Calculated properties

formula  symmetry  system  functional  remark  result
Ti$_3$AlC(001)/amorphous HfO$_2$/Ti$_3$AlC(001)  -  Al atom (bonded to 1 O at 1.85 Å and 6 Ti at 2.73 to 2.85 Å; bonded to the added O; 0.3 Å into the electrode from the electrode's outer plane) at interstitial O (1.2 Å outside the electrode's outer plane) in a stack  LAK ΔSCF on r2SCAN geometries  atoms' shifts narrowly missed their lab check; one small model of the interface; includes a wider rearrangement of the stack; the stack's own moments are left out; the frozen core made Al's shifts 12% off in test molecules  defect-induced shift in the Al 2p binding energy of the same atom 0.63 eV
ordered Hf$_{0.5}$Zr$_{0.5}$O$_2$  Pc, #7  Au$_{\mathrm{Hf}}$, spin state with total moment 0 μB for defect charge -3 and 1 μB for defect charge -4  DFT-HSE06  it has rearranged away from the named sites; one charge is never the lowest (negative U); from an extrapolated curve; such values missed their lab check  relaxation energy in charge state -4, from the equilibrium geometry of charge state -3 1.54 eV; electron–phonon coupling strength (Huang–Rhys factor) in charge state -4, from the geometry of charge state -3 72
the reaction Ni(EtCp)2* → Ni(EtCp)* + (EtCp)* on Al/Ni-terminated NiAl(110) precovered with 7.3 CH3 per nm²  -  1.64 nm² cell  rev-vdW-DF2  this method missed its lab check on clean surfaces' barriers; the barrier may be too high, as the path starts above the reactants' lowest state; a lower path, on which other bonds change too, may exist; the clean surface's value is doubtful  ΔE$_a$,app (covered − clean), with gas-phase reference states 2.05 eV
amorphous ternary oxide containing indium and gallium in a mole ratio of 1 to 5  -  O atom (bonded to 1 In and 2 Ga; 2.92 Å from the defect) at an O vacancy holding one H (charge -1; as H on metal; the missing O was bonded to 1 In and 2 Ga; nearest metals In at 1.9 Å, Ga at 2.0 Å, Ga at 2.8 Å, Ga at 3.5 Å and Ga at 3.6 Å)  LAK on r2SCAN geometries  such values missed their lab check; a learned potential made the glass; it may ionize in a larger cell; metals trap two of the electrons, and in HSE06 such forms are almost never as stable as charge +1  oxygen-17 quadrupolar coupling C_Q 4.59 MHz
amorphous ternary oxide containing indium and gallium in a mole ratio of 1 to 1  -  O atom (bonded to 1 In and 2 Ga; 3.49 Å from the defect) at interstitial H (charge +1; as a hydroxyl; nearest metals Ga at 2.3 Å, Ga at 2.4 Å, Ga at 2.7 Å, Ga at 2.8 Å and In at 2.9 Å)  DFT-r2SCAN  not checked against measurements; a learned potential made the glass; without the cell's charged background, about 0.2 eV higher per unit of positive charge; with the core hole its sign may differ  ΔE$_B$(O 1s, initial state) with respect to the pristine-film O average 0.49 eV; defect-induced initial-state shift in the O 1s binding energy of the same atom 0.13 eV
InGaZnO$_4$ quenched into the amorphous state at 3 K ps⁻¹  -  O atom (bonded to 1 In, 1 Ga and 1 Zn; 3.51 Å from the defect) at an O vacancy (charge 0; the missing O was bonded to 1 In, 1 Ga and 1 Zn; nearest metals Zn at 1.5 Å, In at 1.6 Å, Ga at 2.6 Å, Ga at 3.3 Å and In at 3.7 Å)  DFT-r2SCAN  such values missed their lab check; a learned potential made the glass; the sign means little, as η is near 1  oxygen-17 quadrupolar coupling C_Q 3.58 MHz; η (EFG) 0.95
Si2Cl6* → SiCl2SiCl3* + Cl* on Co-precovered, Si-terminated CoSi2(111) (5.4 Co/nm²)  -  simulation cell of 1.12 nm² in the surface plane  harmonic transition-state theory on RPBE//rev-vdW-DF2  the saddle is mainly another motion than the bond's breaking; may be too fast, as any rise to the separated fragments isn't counted; the reactant is unbound in this method, so this means little  lg(k$_{fwd}$/s⁻¹) at 200 °C 9.7; lg(k$_{fwd}$/s⁻¹) at 300 °C 10.2; lg(k$_{fwd}$/s⁻¹) at 400 °C 10.5
orthorhombic GeSe  -  Gd substitutional on Ge  DD-RSH-CAM  a further charge may be stable; this method missed its lab check  most positive stable charge state 1 e; minimum stable charge q$_{min}$ 0.00 e
clean GaP(110) surface  -  etch step *PH2 + *PH → *P + PH3(g) (PH3 forming from PH2 and a neighbouring PH; once the site has reacted with 3 HBr), A$_{cell}$ = 1.25 nm²  rev-vdW-DF2//r2SCAN+rVV10  not checked against measurements; the initial surface may have a lower form; the product's form varies between like surfaces  ΔE$_r$ (final state: separated products) 1.90 eV; reaction energy to the adsorbed products, before desorption 1.06 eV
α-Al2O3  R-3c  Cl on O's site next to Y on Al's site, charge 0, spin 1/2, about C1 symmetry, nucleus: Y with 8 O at 2.09 to 3.07 Å and 1 Cl at 2.44 Å, part of the defect and with the most spin  r2SCAN on HSE06 geometries  hardly checked against measurements for such a metal; this charge is never the stable one; the orbital term is left out, and may be large; the isotropic part lacks core polarization  ⁸⁹Y isotropic hyperfine coupling constant -1.57 MHz; A$_{dip}$(⁸⁹Y) (A∥ = A$_{iso}$ + 2A_dip) 3.88 MHz
polar o-Hf$_{0.5}$Zr$_{0.5}$O$_2$ co-doped on the cation sublattice with Y (9.38%) and V (9.38%)  -  zero stress, one Hf$_{13}$Zr$_{13}$Y$_3$V$_3$O$_{64}$ special quasirandom structure (SQS)  DFT-PBEsol  not checked against measurements; the polar phase is strongly distorted; uncertain, as one strain is very soft  B$_H$ 132 GPa; Hill shear modulus, G$_H$ 47 GPa
HCHO adsorbed on Al-terminated D023-ZrAl$_3$(110)  -  -  rev-vdW-DF2  this method missed its lab check  E$_{ads}$ (negative if bound) -1.85 eV; reaction energy to form it from the gases CH$_4$, H$_2$O and H$_2$ 0.49 eV
monoclinic zirconium dioxide  P2$_1$/c, #14  (Y$_{\mathrm{Zr}}$–N$_{\mathrm{O}}$) defect complex, charge +1, spin 1/2, on the O site with 3 Zr at a mean 2.09 Å, about C1 symmetry, nucleus: Zr with 6 O at 2.07 to 2.28 Å and 1 N at 2.28 Å, 2.28 Å from the atom with the most spin  DD-PBE0 on HSE06 geometries  -  quadrupolar coupling constant of ⁹¹Zr 29.0 MHz; atomic spin population (Voronoi partitioning) -0.006 electrons
first transition state in the aqueous cleavage of the Si-N bond of Si(NHSiH$_3$)(NH$_2$)$_2$-NHSiH$_3$ (a cluster model of silicon nitride) by HF$_2$⁻ with NH$_4$⁺  -  3 further explicit waters, etchant at 1 mol/L, its parts already together, associative path; at this point: Si-F forms  ωB97M-V/SMD//B3LYP-D4  -  Wiberg bond index of the Si–N bond to the leaving group 0.81; IAO net charge q(Si) of the central atom 1.75 e; IAO atomic charge on the departing N atom -1.18 e; Wiberg bond index of the forming Si–F bond 0.14
gas-phase dissociative electron attachment e⁻ + YCp2Br → YCpBr⁻ + Cp  -  -  B2GP-PLYP-D3(BJ)//ωB97X-D3(BJ)  not checked against measurements  thermochemical threshold at 0 K 3.84 eV
Ge(111) with a single hydrogen atom chemisorbed on each first-layer germanium atom  -  etch step (*Ge)GeH3 + HF(g) + H2O(g) → *GeH + GeH3F(g) + H2O(g) (HF breaking the last Ge-Ge back bond, with H2O as the proton's relay), A$_{cell}$ = 1.25 nm²  r2SCAN+rVV10  not checked against measurements  total binding energy of the two coadsorbed reactants relative to the free molecules and surface (negative if bound) -0.75 eV; overall reaction energy (isolated reactants to isolated products) 0.11 eV; ΔE (separated reactants → adsorbed products) -0.39 eV; desorption energy E$_{des}$ of both gas-phase products 0.50 eV
protonolysis channel of the gas-phase In(CH$_3$)$_3$ + CH$_3$C(O)OH reaction leading to In(CH$_3$C(O)O)(CH$_3$)$_2$ + CH$_4$  -  -  transition-state theory with Eckart tunneling on PBE0-D3(BJ)//ωB97X-D3(BJ)  the same calculation in ωB97M-V missed its lab check on rates; overstated, as the saddle lies below the reactants  log10(k$_∞$/cm³ molecule⁻¹ s⁻¹) at 100 °C -10.9; log10(k$_∞$/cm³ molecule⁻¹ s⁻¹) at 200 °C -11.8; log10(k$_∞$/cm³ molecule⁻¹ s⁻¹) at 300 °C -12.3; log10(k$_∞$/cm³ molecule⁻¹ s⁻¹) at 400 °C -12.7
surface reaction COH_ads → CO_ads + H_ads on single-crystal Ir(100)  -  -  harmonic transition-state theory on rev-vdW-DF2  this method missed its lab check on barriers  lg(k$_{fwd}$/s⁻¹) at 200 °C 4.9; lg(k$_{fwd}$/s⁻¹) at 300 °C 6.2; lg(k$_{fwd}$/s⁻¹) at 400 °C 7.2; log10(k$_{rev}$/s⁻¹) at 300 °C, per site at unit coverages -2.3
amorphous ternary oxide containing indium and zinc in a mole ratio of 5 to 1  -  O atom (bonded to 2 In and 2 Zn; 3.35 Å from the defect) at an O vacancy (charge 0; the missing O was bonded to 2 In and 2 Zn; nearest metals In at 1.6 Å, Zn at 1.9 Å, In at 2.2 Å, Zn at 2.7 Å and In at 3.8 Å)  DFT-r2SCAN  not checked against measurements; a learned potential made the glass; it may ionize in a larger cell; with the core hole its sign may differ  ΔE$_B$(O 1s, initial state) with respect to the pristine-film O average 0.71 eV; defect-induced initial-state shift in the O 1s binding energy of the same atom 0.12 eV
bulk diffusion of C in Mo  -  -  DFT-r2SCAN  this method missed its lab check  activation energy for diffusion (including any defect formation energy) 1.32 eV
hydroxylated (101) face of α-cristobalite SiO$_2$ with 4.9 OH nm⁻² present as single silanols  -  band of the O-H stretch of OH bonded to Si (one mode per cell) at the reacting site before the step O-SiMe3* + InMe3 → O-InMe2* + SiMe4 (earlier: SiMe3(NMe2) binds at O-H and loses NMe2 as HNMe2), 1.6 nm² per periodic cell  r2SCAN+rVV10  not checked against measurements  IR intensity per cell with the field normal to the surface 31 km/mol
amorphous ternary oxide containing indium and gallium in a mole ratio of 3 to 1  -  O atom (neighbours Ga at 1.92 Å (which has 4 O), Ga at 2.00 Å (5 O), In at 2.32 Å (6 O), In at 2.34 Å (6 O); 2.5 Å from the defect) at an O vacancy (charge +2; the missing O was bonded to 3 In and 1 Ga; nearest metals In at 2.0 Å, In at 2.0 Å, Ga at 2.2 Å, In at 2.6 Å and Ga at 3.7 Å), broadened by 1 eV, energy scale aligned to the experimental peak of ZnO  LAK with a full core hole on r2SCAN geometries  not checked against measurements; a learned potential made the glass  O K-edge XANES peak height (absolute cross section, peak 1 of 2) 1.20 Mb; O K-edge absorption cross section at the 2nd of 2 peaks 0.75 Mb
cubic ScAl  Pm-3m, #221  nickel diffusion via vacancies, substituting for Sc, as a complex with a vacant Sc site  optB86b-vdW on r2SCAN geometries  the same calculation in r2SCAN missed its lab check; the whole cell distorts, so it may depend on the cell's size; may not be converged with the cell's size; an upper bound  extrinsic diffusion activation energy (fixed vacancy concentration) 1.62 eV
bare TiN(100)  -  one impact of a neutral 25 eV Kr atom, incident along the normal, on a line that passes 1.08 Å from N at the top and 1.12 Å from Ti 0.2 Å below the top, slab at 0 K, at the moment of the greatest force on the projectile  DFT-r2SCAN  not checked against measurements; one trajectory, not a mean  potential energy referenced to the undisturbed surface and a distant projectile 12.11 eV